r2SCAN+rVV10 run on GaS2 [P21] finished: enthalpy of formation = -0.54 eV per atom
r²SCAN run on monoclinic MgSiO3 [C2/m] finished: ρ = 3.34 g cm⁻³, signed distance to the hull of all other phases (positive above) = 42 meV per atom, cohesive energy per atom = 6.01 eV per atom [lab value: MgSiO3 (enstatite, Pbca): density = 3.209 g/cm³ (298 K, specific gravity)]